Computed values

| crystal | symmetry | case | functional | remark | result |
|---|---|---|---|---|---|
| a-In-Zn-O (cation ratio In:Zn = 1:3) | - | In atom (neighbours O at 2.07, 2.10, 2.17 and 2.21 Å; H at 1.82 Å; nearest metal Zn at 3.13 Å; 1.82 Å from the defect) at an O vacancy holding two H (charge 0; as two H on metals; the missing O was bonded to 1 In and 3 Zn; nearest metals In at 2.0 Å, Zn at 2.1 Å, Zn at 2.1 Å, Zn at 2.3 Å and In at 3.3 Å) | DFT (r2SCAN) | such values missed their lab check, which had only other elements; a learned potential made the glass; the sign means little, as η is near 1 | ¹¹⁵In quadrupolar coupling constant C_Q -177 MHz; ηQ 0.99 |
| P(CH3)3 overlayer on the Al/Cu-terminated θ-CuAl2(101) surface | - | cell cross-section 1.41 nm^2 | RPBE//rev-vdW-DF2 | not checked against measurements | average binding energy per adsorbate at 0.7 per nm², with negative meaning bound -0.37 eV; average binding energy per adsorbate at 1.4 per nm², with negative meaning bound -0.30 eV; average binding energy per adsorbate at 2.1 per nm², with negative meaning bound -0.15 eV; average binding energy per adsorbate at 2.8 per nm², with negative meaning bound 0.03 eV |
| 2-atom tin cluster supported on monolayer SnS2 in the 1T phase | - | best structure from the search, no reaction with the substrate | rev-vdW-DF2 | the same calculation in r2SCAN+rVV10 missed its lab check | cluster binding energy per atom vs. separated adatoms on the surface (positive = bound) -0.11 eV; single-atom removal energy, referenced to an isolated adatom on the surface -0.21 eV |
| aminated monoclinic HfO2(001), with 3.8 bridging NH2 and 3.8 bridging OH per nm² | - | recoil ejection of Hf from the surface, kick along the outward normal to the Hf atom, which has 5 Hf-O and 1 Hf-N bonds to the surface and lies 2.15 Å below the highest atom, 1.06 nm² cell at 0 K, one trajectory after a recoil of 12.29 eV | r2SCAN molecular dynamics | may be off, as the trajectory didn't conserve energy well | potential energy change at 206.8 fs 9.19 eV; potential energy change at 260.8 fs 9.49 eV; potential energy change at 325.3 fs 9.40 eV; potential energy change at 394.3 fs 9.91 eV; potential energy change at 454.3 fs 9.79 eV; potential energy change at 515.8 fs 10.20 eV |
| Si–Si oxidation reaction between the HO2⁻ anion and the Si(SiH3)F2–SiH3 molecular cluster model of silicon in water | - | 1 M etchant, +4 explicit H2O, multi-step oxidation | LC-ωPBE-D3(BJ)/SMD//B3LYP-D4 | this method missed its lab check; a deeper minimum may come first, from which it would be higher | largest free energy barrier at 25 °C measured from the reactants or any preceding minimum 49.5 kJ mol⁻¹; log₁₀(k_TST/s⁻¹) per bond (25 °C, [etchant] = 1 M) 4.1 |
| hydroxylated α-phase Al2O3(0001) at 5.1 terminal plus 5.1 bridging OH per nm² | - | reaction O-H* + Si2Cl6 → O-Si(SiCl3)Cl2* + HCl (first ligand exchange; SiCl3 = trichlorosilyl), slab area 1.37 nm² per cell | RPBE//r2SCAN+rVV10 | not checked against measurements | adsorption energy E_ads of the reactant (negative = exothermic) 0.82 eV; final-state energy with the by-product desorbed, referenced to the isolated reactants -0.07 eV; net energy change from isolated reactants to isolated products at the most favorable site examined -0.03 eV; reaction energy ΔE from non-interacting reactants to adsorbed products, desorption not included 0.47 eV; gaseous product desorption energy -0.54 eV |
| wurtzite zinc oxide | P6_3mc | complex of substitutional copper on the zinc site and substitutional indium on the zinc site, charge +1, spin 1/2, about C1 symmetry, nucleus: O with 1 Cu at 1.93 Å and 3 Zn at 1.98 to 1.99 Å, 1.93 Å from the atom with the most spin | hybrid DFT (HSE06) | - | net p-electron spin within the atom's projector augmented-wave sphere 0.068 electrons |
| ligand-exchange pathway from Pt(CH2CHCH2)2 + AlH3 to PtH(CH2CHCH2) + AlH2(CH2CHCH2) in the gas phase | - | - | transition-state theory with Eckart tunneling on r2SCAN-D4//ωB97X-D3(BJ) | not checked against measurements; in ωB97M-V at 300 °C it's limited by the products' separation, so only an upper bound; a lower saddle may exist; overstated, as the saddle lies below the reactants; the pair may be trapped as a complex | common logarithm of the high-pressure limiting rate coefficient in cm³ molecule⁻¹ s⁻¹ at 100 °C -17.1; common logarithm of the high-pressure limiting rate coefficient in cm³ molecule⁻¹ s⁻¹ at 200 °C -14.8; common logarithm of the high-pressure limiting rate coefficient in cm³ molecule⁻¹ s⁻¹ at 300 °C -13.3; common logarithm of the high-pressure limiting rate coefficient in cm³ molecule⁻¹ s⁻¹ at 400 °C -12.3 |